First-principles data

| Formula | Symmetry | Method | Nearest neighbours (Ag–Au) [Å] | Nearest neighbours (Ag–Ag) [Å] | Nearest neighbours (Ca–Au) [Å] |
|---|---|---|---|---|---|
| CaAg2Au | P2_1/c | r2SCAN | 2.76 | 2.77 | 3.04 |